* InVO4-V, phosphorus substitutional on oxygen (P_O) (2-fold site), x_P = 12.5%: PBEsol+U net spin moment of the cell 1 μB, largest spin moment on one atom 1.010 μB
* pyrochlore Ca2Nb2O7, silicon substitutional on niobium (SiNb), site fraction 1/8: r²SCAN net spin moment of the cell 1 μB, largest spin moment on one atom 0.208 μB
* FeVO4 (I-4m2), neutral V-on-Fe antisite, 24-atom cell: r²SCAN (remark: doubtful: the moment doesn't fit the electron count, so bands are partly filled on this k-mesh) net spin moment of the cell 4.486 μB, largest spin moment on one atom 3.726 μB
* Zn3Ta2O8 (C2/c, no. 15), tin substitutional on tantalum (SnTa), site fraction 1/4: r²SCAN net spin moment of the cell 1 μB, largest spin moment on one atom 0.307 μB
* rhombohedral BiFeO3, silicon substitutional on iron (SiFe), site fraction 1/6: r²SCAN net spin moment of the cell 4 μB, largest spin moment on one atom 3.882 μB
* Cu4Al7NiO16 (Cmm2, no. 35), dopants close together: HSE (remark: doubtful) net spin moment of the cell 6 μB, largest spin moment on one atom 0.834 μB
* Mg5S4Se (I4/mmm, no. 139), gold substitutional on magnesium (AuMg) (next to 2 S and 4 Se), site fraction 1/25: DSH (remark: doubtful) net spin moment of the cell 0.500 μB, largest spin moment on one atom 0.135 μB
* Tl2CrFeF6 (I4/mmm, no. 139), neutral lithium in an interstitial position (Li_i), supercell size: 30 atoms: TASK (remark: doubtful: the moment doesn't fit the electron count, so bands are partly filled on this k-mesh) net spin moment of the cell 24.72 μB, largest spin moment on one atom 4.080 μB
* chalcopyrite CdGeP2 (I-42d, no. 122), niobium substitutional on germanium (NbGe), site fraction 1/8: r²SCAN+D3(BJ)-ATM net spin moment of the cell 1 μB, largest spin moment on one atom 0.557 μB
* 3C-SiC, tungsten substitutional on silicon (WSi), site fraction 1/27: MVS net spin moment of the cell 2.027 μB, largest spin moment on one atom 1.363 μB
* 2H beta-CuCNS, titanium substitutional on copper (TiCu), site fraction 1/8: TASK net spin moment of the cell 3 μB, largest spin moment on one atom 1.792 μB
* CoCuAl4 (P3m1, no. 156), neutral aluminum monovacancy (VAl) (next to 12 Al), supercell size: 24 atoms: GGA-PBEsol (remark: doubtful) net spin moment of the cell 2.632 μB
* Ga2Se2Te (I41md, no. 109), antimony substitutional on tellurium (SbTe), site fraction 1/6: DFT-LDA net spin moment of the cell 1 μB, largest spin moment on one atom 0.833 μB
* Cs2SeF4Cl2 (I4/m, no. 87), sulfur substitutional on chlorine (SCl), site fraction 1/8: r²SCAN net spin moment of the cell 1 μB, largest spin moment on one atom 0.277 μB
* M-type LuTaO4 (C2/c), Nb substituting for Lu, 1 in 4: LAK net spin moment of the cell 2 μB, largest spin moment on one atom 1.506 μB
* alpha-WO3 (P4/ncc, no. 130), cobalt substitutional on tungsten (CoW), site fraction 1/8: BLYP net spin moment of the cell 3 μB, largest spin moment on one atom 1.074 μB
* MnPS3 (C2/m, no. 12), tin substitutional on manganese (SnMn), site fraction 1/6: r²SCAN+rVV10 net spin moment of the cell 5.001 μB, largest spin moment on one atom 4.403 μB
* Cu2ZnGeS3Te (Cm), Mn substituting for Cu, 1 in 8: GGA-PBEsol (remark: doubtful: the moment doesn't fit the electron count, so bands are partly filled on this k-mesh) net spin moment of the cell 4.219 μB, largest spin moment on one atom 3.683 μB
* Sr2ZnO2I2 (C2/m), Sb substituting for Zn, 1 in 6: r²SCAN net spin moment of the cell 1 μB, largest spin moment on one atom 0.162 μB
* RbK2IrH6 (Fm-3m, no. 225), neutral hydrogen monovacancy (VH), supercell size: 30 atoms: r²SCAN net spin moment of the cell 1 μB, largest spin moment on one atom 0.335 μB
* AgCu2PSe4 (I-42m, no. 121), cobalt substitutional on copper (CoCu), site fraction 1/8: mTASK net spin moment of the cell 2.074 μB, largest spin moment on one atom 2.222 μB
* Ba3Fe3Si2TaO14 (P321, no. 150), neutral silicon interstitial (Si_i), supercell size: 46 atoms: BEEF-vdW (remark: not the ground state) net spin moment of the cell 26 μB, largest spin moment on one atom 3.712 μB
* Cs2SrMnBr6 (P-3m1, no. 164), neutral lithium in an interstitial position (Li_i), supercell size: 30 atoms: r²SCAN+rVV10 net spin moment of the cell 14 μB, largest spin moment on one atom 4.609 μB
* beta-MoSi2, gadolinium substitutional on molybdenum (GdMo), site fraction 1/9: r²SCAN (remark: doubtful) net spin moment of the cell 7.603 μB, largest spin moment on one atom 6.831 μB